Task: estimate the PET-OMat-S (machine-learned potential) result for CaBe2Ge2-type LaNi2As2.
Answer: volume 17 Å³ per atom